First-principles data

Task: estimate the r2SCAN result for the yttrium gold oxide Y3AuO6 in P-1 (T = 300 K).
Answer: κ_L ∥ a (within one 100 nm grain) 5.2 W m⁻¹ K⁻¹, κ_L along b in a single 100 nm grain 5.6 W m⁻¹ K⁻¹ and c-axis lattice thermal conductivity of a single 100 nm grain 4.2 W m⁻¹ K⁻¹

Q: What does r2SCAN give for Ca4OCl6 in P63mc (at 300 K)?
A: The κ_L ∥ a (within one 100 nm grain) is 0.89 W m⁻¹ K⁻¹, the κ_L along b in a single 100 nm grain is 0.89 W m⁻¹ K⁻¹ and the c-axis lattice thermal conductivity of a single 100 nm grain is 1.0 W m⁻¹ K⁻¹.

Task: estimate the r2SCAN result for LiAsF6 in R-3 (T = 300 K).
Answer: κ_L ∥ a (within one 100 nm grain) 1.7 W m⁻¹ K⁻¹, κ_L along b in a single 100 nm grain 1.7 W m⁻¹ K⁻¹ and c-axis lattice thermal conductivity of a single 100 nm grain 1.9 W m⁻¹ K⁻¹

Task: estimate the r2SCAN result for CaGeSeO6 in P-31c (T = 300 K).
Answer: κ_L ∥ a (within one 100 nm grain) 11 W m⁻¹ K⁻¹, κ_L along b in a single 100 nm grain 11 W m⁻¹ K⁻¹ and c-axis lattice thermal conductivity of a single 100 nm grain 4.3 W m⁻¹ K⁻¹

Task: estimate the r2SCAN result for Y2VO4(AsO4) in I-4m2 (at 300 K).
Answer: κ_L ∥ a (within one 100 nm grain) 5.6 W m⁻¹ K⁻¹, κ_L along b in a single 100 nm grain 5.6 W m⁻¹ K⁻¹ and c-axis lattice thermal conductivity of a single 100 nm grain 8.2 W m⁻¹ K⁻¹

Q: What does r2SCAN+rVV10 give for CuGa3As2Te2 in P-4m2 (T = 600 K)?
A: The κ_L ∥ a (within one 100 nm grain) is 4.3 W m⁻¹ K⁻¹, the κ_L along b in a single 100 nm grain is 4.3 W m⁻¹ K⁻¹ and the c-axis lattice thermal conductivity of a single 100 nm grain is 2.4 W m⁻¹ K⁻¹.

Task: estimate the r2SCAN+rVV10 result for Ba2SrBi2 intermetallic in P-3m1 (T = 600 K).
Answer: κ_L ∥ a (within one 100 nm grain) 0.38 W m⁻¹ K⁻¹, κ_L along b in a single 100 nm grain 0.38 W m⁻¹ K⁻¹ and c-axis lattice thermal conductivity of a single 100 nm grain 0.43 W m⁻¹ K⁻¹

Q: What does r2SCAN give for the magnesium ruthenium iridium oxide MgRuIrO6 in P-31c (T = 600 K) (remark: metallic, and in good metals electrons carry most of the heat; the lattice part leaves out scattering by electrons, so may be too high)?
A: The κ_L ∥ a (within one 100 nm grain) is 5.3 W m⁻¹ K⁻¹, the κ_L along b in a single 100 nm grain is 5.3 W m⁻¹ K⁻¹ and the c-axis lattice thermal conductivity of a single 100 nm grain is 5.6 W m⁻¹ K⁻¹.